DFT results

K2AuAs (space group Cmme) | r2SCAN+rVV10 | calculated min. direct gap: 1.39 eV
HgSCN (space group Pnnm) | DFT-HSE06 | calculated min. direct gap: 2.53 eV
barium gallium oxide (BaGa₄O₇) (space group C2/c, No. 15) | DFT-HSE06 | calculated min. direct gap: 4.28 eV
LiAlF4 (space group I-4) | DFT-HSE06 | calculated min. direct gap: 9.35 eV